Mo4S2Se5Te [Pm, No. 6], neutral antisite Te on the Mo sublattice (next to 2 S, 3 Se and 1 Te), 24-site supercell by r2SCAN+D3(BJ)+SOC -> calculated HOMO-LUMO gap 0.149 eV
SiO2 [I-42d, No. 122], Fe-on-Si substitution, 12.5% Fe doping by HSE -> calculated HOMO-LUMO gap 2.251 eV, net magnetic moment of the simulation cell (spin only) 4 μ_B, maximum local spin moment 3.208 μ_B
InGa2N2As [P3m1, No. 156], neutral N vacancy (next to 4 Ga), 48-site supercell by HSE -> calculated HOMO-LUMO gap 0.000 eV
Ga5AlAs4Sb2 [P3m1, No. 156] by DFT-LDA -> calculated HOMO-LUMO gap 0.000 eV
GaAl5As4Sb2 [P3m1, No. 156], neutral As vacancy (site 3 of 4), 48-site supercell by HSE -> calculated HOMO-LUMO gap 0.000 eV
As2O3, Si-on-As substitution (site 2 of 2) in a sheet, 1 out of 8 by DFT-LDA -> calculated HOMO-LUMO gap 1.157 eV
lithium tin bismuth selenide LiSn2BiSe4 [P2/m, No. 10], Hf-on-Bi substitution, 1 out of 4 by HSE -> calculated HOMO-LUMO gap 0.000 eV
BiSb11Te12 [Pm], close pair by r2SCANh (remark: doubtful) -> calculated HOMO-LUMO gap 0.162 eV
cadmium oxide CdO [Pmmn, No. 59], neutral Cd vacancy (site 2 of 2), 24-site supercell by GGA-PBEsol -> calculated HOMO-LUMO gap 0.000 eV
barium lanthanum niobium oxide Ba2LaNbO6 [I4/m, No. 87], neutral La vacancy, 40-site supercell by DD-RSH-CAM -> calculated HOMO-LUMO gap 2.001 eV, net magnetic moment of the simulation cell (spin only) 3 μ_B, maximum local spin moment 0.651 μ_B
Pb2SnS2Se [P1, No. 1] by DFT-LDA -> calculated HOMO-LUMO gap 0.131 eV
barium zinc phosphide Ba3Zn2P4 [C2/m, No. 12] by vdW-DF-cx -> calculated HOMO-LUMO gap 0.000 eV
HfCrRuAl intermetallic [F-43m, No. 216], neutral antisite Hf on the Ru sublattice, 32-site supercell by DFT-LDA -> calculated HOMO-LUMO gap 0.000 eV
yttrium molybdenum nitride YMoN3 [C2/c, No. 15], vanadium-on-Mo substitution, 1 out of 8 by DSH -> calculated HOMO-LUMO gap 1.700 eV, net magnetic moment of the simulation cell (spin only) 1 μ_B, maximum local spin moment 0.603 μ_B
RbSbS2 [P-1, No. 2], As-on-S substitution (site 4 of 4), 1 out of 16 by r²SCAN -> calculated HOMO-LUMO gap 0.639 eV
chalcopyrite CdGeAs2 [I-42d, No. 122], Cu-on-Cd substitution, 25% Cu doping by WC -> calculated HOMO-LUMO gap 0.000 eV
CsSnGaF6 [P1], neutral F vacancy (site 2 of 6), 27-atom cell by HISS -> calculated HOMO-LUMO gap 2.558 eV, net magnetic moment of the simulation cell (spin only) 1 μ_B
In3PAs2 [Pm, No. 6], Ge-on-P substitution (site 1 of 2), 1 out of 4 by r²SCAN -> calculated HOMO-LUMO gap 0.000 eV
potassium zinc antimonide KZnSb [P-6m2, No. 187], neutral Zn vacancy, 24-site supercell by WC -> calculated HOMO-LUMO gap 0.000 eV
silver indium selenide AgInSe2 [R-3m, No. 166], Ni-on-Ag substitution, 1 out of 7 by BLYP+U (remark: doubtful: the moment doesn't fit the electron count, so bands are partly filled on this k-mesh) -> calculated HOMO-LUMO gap 0.000 eV
Cd5ZnS4Te2 [P3m1] by optB88-vdW -> calculated HOMO-LUMO gap 0.000 eV
Sn2Ge5Si9 [P1, No. 1], Mg-on-Sn substitution (next to 2 Ge and 2 Si), 1 out of 4 by HSE -> calculated HOMO-LUMO gap 0.000 eV
cesium magnesium hydride Cs3MgH5 [I4/mcm, No. 140], Bi-on-Mg substitution, 1 out of 4 by HSE -> calculated HOMO-LUMO gap 1.437 eV, net magnetic moment of the simulation cell (spin only) 1 μ_B, maximum local spin moment 0.249 μ_B
Ba3GeO5 [P-43m, No. 215], Al-on-Ge substitution, 1 out of 4 by HSE -> calculated HOMO-LUMO gap 0.000 eV, net magnetic moment of the simulation cell (spin only) 1 μ_B, maximum local spin moment 0.216 μ_B